DFT results

Calculations on Cd3Zn2SeTe4 [I-4m2] with MACE-MPA-0 (machine-learned potential) yield an enthalpy of formation of -0.5 eV per atom.